According to PW91, Mg3Cd5Te8 [Pm] (remark: doubtful: it includes the strain energy of another functional's geometry) has an energy relative to the Amm2 ordering with 54% unlike pairs of -0.248 meV atom⁻¹.